Simulation summary

Ag segregant at the Ti-terminated Ru(0001)/TiN(111) coincidence interface (site of lowest segregation energy, one solute atom per 1.01 nm², near-coincidence match of 16:13 surface cells, in-plane rotation 13.9°, misfit accommodated by straining TiN 0.3% and 0.3%) was studied in DFT (r2SCAN) (remark: an idealized interface, with no sites tried inside the TiN), where its nearest Ru neighbour distance from the Ag solute equals 2.70 angstrom, its nearest Ti neighbour distance from the Ag solute equals 2.78 angstrom, its nearest N neighbour distance from the Ag solute equals 3.30 angstrom, its q_Bader of the Ag solute equals -0.45 e, its magnetic moment of the Ag solute (Hirshfeld) equals 0.00 Bohr magnetons and its Voronoi volume of the Ag solute equals 14.8 Å3.